Simulation summary

formula & system & functional & remark & log10 of the fractional coverage of physisorbed or chemisorbed intact molecules in equilibrium with the gas at 250 °C, not counting reactions \\
\hline
a-HfO2 slab with 6.7 surface OH per nm² & (cyclopentadienyl)indium adsorbed, 1.19 nm² cell, gas at 10 Pa & transition-state theory on ωB97M-V//r²SCAN+rVV10 & not checked against measurements; one patch of a glass that a learned potential made & -3.5 \\